Ba-doped polar orthorhombic ZrO2 (Pca2₁) with Ba on 3.12% of cation sites and charge-compensating vacancies on 1.56% of O sites, polar-phase (001) in-plane lattice, ε∥ = +1%, this phase in its lowest-energy epitaxial orientation, single quasirandom Zr31BaO63 supercell
functional: r²SCAN+rVV10
mean atomic charge of Ba from Bader analysis: 1.53 e
mean atomic charge of Zr from Bader analysis: 2.68 e
mean atomic charge of O from Bader analysis: -1.34 e

antipolar o-HfO2 (Pbca) with 3.12% Ba cation substitution compensated by 1.56% vacancies on the O sublattice, polar-phase (001) in-plane lattice, ε∥ = +2%, this phase in its lowest-energy epitaxial orientation, single quasirandom Hf31BaO63 supercell
functional: r²SCAN+rVV10
mean atomic charge of Ba from Bader analysis: 1.54 e
mean atomic charge of Hf from Bader analysis: 2.73 e
mean atomic charge of O from Bader analysis: -1.37 e

Ba-doped monoclinic Hf0.5Zr0.5O2 (P21/c) with Ba on 3.12% of cation sites and charge-compensating vacancies on 1.56% of O sites, polar-phase (001) in-plane lattice, ε∥ = -1%, this phase in its lowest-energy epitaxial orientation, single quasirandom Zr16Hf15BaO63 supercell
functional: r²SCAN+rVV10
mean atomic charge of Ba from Bader analysis: 1.53 e
mean atomic charge of Hf from Bader analysis: 2.71 e
mean atomic charge of Zr from Bader analysis: 2.67 e
mean atomic charge of O from Bader analysis: -1.35 e